Calculated properties

compound & space group & functional & minimum optical phonon frequency ω_min at the Γ point (imaginary modes negative) [1/cm] \\
\hline
TaMoS2Te2 & #6 & rVV10 & 18.46 \\